Computed values

formula; space group; case; theory; remark; result
AlCaPd3Zn; P2/m, No. 10; in the CaNi3ZnAl lattice; r²SCAN; without LO-TO splitting; maximum zone-center phonon frequency (no LO-TO splitting) 426 cm-1
Ni2PdZn; P4/mmm, No. 123; -; MACE-MPA-0 (machine-learned potential); -; bulk modulus 150 GPa
Al2CuTi; P4/mmm, No. 123; -; HSE06; -; calculated electronic band gap 0.0 eV
LuSc4; I4/mmm, No. 139; -; PET-OMat-S (machine-learned potential); -; θ_D^el 243.7 K